First-principles data

compound & symmetry & system & method & WF [eV] \\
\hline
(211) cubic Hf$_2$MnIr surface & Fm$\bar{3}$m, #225 & spin polarization neglected & DFT (r2SCAN) & 3.6 \\